## (001) Sc2WMn3 surface (space group C2/m), Mn-terminated, with Sc beneath and, on the other side, Sc-terminated, with WMn2 beneath
r2SCAN results
mean specific surface energy: 1.95 J m-2
half the trace of the mean surface stress tensor (tensile positive): 1.2 N/m